Computed values

[LDA] HfNbCN (P3m1), (11-20)-oriented surface, 6.2 Å thin film: workfunction = 3.58 eV
[HSE06] TiTa2Ru4Al, slab cut parallel to the (110) plane, with a thickness of about 9 Å: workfunction = 4.65 eV
[TM] Co (Fm-3m), (111)-oriented surface, 6.0 Å thin film: workfunction = 5.19 eV; vs experiment: Co (fcc, Fm-3m): work function 5 eV
[PBEsol] Na2TaVSe4 (P-6m2), (11-20)-oriented surface, 8.6 Å thin film (remark: doubtful): workfunction = 3.90 eV
[HSE12+SOC] InAlPSb (P2_1/m), (001)-oriented surface, 9.7 Å thin film: workfunction = 4.42 eV
[r2SCAN] ZrVTe4, Br substituting for Te (next to 1 V and 2 Zr) in a sheet, 1 in 24: workfunction = 5.24 eV
[HSE06] WMoGe4 (Cmmm), (010) surface, 16.4 Å film: workfunction = 4.46 eV
[r2SCAN+D3(BJ)] HfNbWC3 (P3m1), (11-20)-oriented surface, 4.7 Å thin film: workfunction = 3.95 eV
[PBEsol] MnFeNi2 (R3m), (11-20)-oriented surface, 7.3 Å thin film (remark: doubtful): workfunction = 4.34 eV
[r2SCAN] Ca3Ag3AsSb2 (P-62m), (10-10)-oriented surface, 19.0 Å thin film: workfunction = 3.08 eV
[HSE06] NiCuTe (F-43m), (110) surface, 4.1 Å film: workfunction = 4.93 eV
[PBEsol] LaRhIn2 (Cmcm), (001) surface, 11.9 Å film: workfunction = 3.95 eV
[r2SCAN] NbRu3 (I4/mmm), (100) surface, 3.8 Å film: workfunction = 4.18 eV
[PBEsol] Hf6SnC (R-3), (11-20)-oriented surface, 8.5 Å thin film: workfunction = 3.66 eV
[r2SCAN] WPt5Zn4 (P4/mmm), (110)-oriented surface, 5.9 Å thin film: workfunction = 4.84 eV
[MVS] CoPtNi3 (R3m), (11-20)-oriented surface, 7.7 Å thin film: workfunction = 4.41 eV
[AM05] Mg3RhCu2In3, slab cut parallel to the (10-10) plane, around 13 Å in thickness, indices relative to the ordered structure's axes: workfunction = 3.74 eV
[PBEsol] LaY5Sb6 (C2/m), (010) surface, 13.1 Å film: workfunction = 4.03 eV
[PBEsol] Ba5Ca (Amm2), (010)-oriented surface, 8.5 Å thin film (remark: doubtful: the cells may differ in a second way, such as a distortion that only some of them made, so their differences needn't come from the stated change): workfunction = 2.42 eV
[PBEsol] Ta4FeRh (P4/mcc), (101)-oriented surface, 3.9 Å thin film: workfunction = 4.36 eV
[HSE06] SrMg2InGe (I4mm), (100)-oriented surface, 4.5 Å thin film: workfunction = 3.06 eV
[r2SCAN+SOC] BaAg3Sb2 (C2/m), (110)-oriented surface, 13.2 Å thin film: workfunction = 3.44 eV
[HSE06] Zr3Fe2Au (P4/mmm), (101)-oriented surface, 5.9 Å thin film (remark: doubtful: the cells may be in different spin or electronic states, so their differences needn't come from the stated change): workfunction = 3.87 eV
[PBEsol] HfPdGa2 (Pnma), (100)-oriented surface, 13.0 Å thin film: workfunction = 4.37 eV